gaseous Sc(OH)(OEt)2, name: diethoxo(hydroxo)scandium | ωB97M-V//ωB97X-D3(BJ) | change in the cation's energy on relaxing from the neutral's geometry: -0.73 eV
gaseous Pt(CO)2(py), name: dicarbonyl(pyridine)platinum | ωB97M-V//ωB97X-D3(BJ) | change in the cation's energy on relaxing from the neutral's geometry: -1.16 eV | change in the anion's energy on relaxing from the neutral's geometry (the anion is in loosely held pieces): -0.45 eV
gaseous Ni(OH)(dmap), name: (1-dimethylamino-2-propoxo)(hydroxo)nickel | ωB97M-V//ωB97X-D3(BJ) (remark: spin-contaminated) | change in the cation's energy on relaxing from the neutral's geometry: -0.56 eV
gaseous ScCp2Br, name: bromobis(cyclopentadienyl)scandium | ωB97M-V//ωB97X-D3(BJ) | change in the cation's energy on relaxing from the neutral's geometry: -0.19 eV | change in the anion's energy on relaxing from the neutral's geometry: -0.19 eV
gaseous GeH3(hmds), name: (bis(trimethylsilyl)amino)germane | ωB97M-V//ωB97X-D3(BJ) | change in the cation's energy on relaxing from the neutral's geometry: -0.54 eV
gaseous V(SiMe3)Cl3, name: trichloro(trimethylsilyl)vanadium | ωB97M-V//ωB97X-D3(BJ) | change in the cation's energy on relaxing from the neutral's geometry (the cation is rearranged): -1.83 eV | change in the anion's energy on relaxing from the neutral's geometry: -0.61 eV
gaseous AsH2(NiPr2), name: (diisopropylamino)arsine | ωB97M-V//ωB97X-D3(BJ) (remark: the ion is at best metastable) | change in the cation's energy on relaxing from the neutral's geometry: -0.54 eV
gaseous SbCl2(OSiMe3), name: dichloro(trimethylsiloxo)antimony | ωB97M-V//ωB97X-D3(BJ) | change in the cation's energy on relaxing from the neutral's geometry: -0.93 eV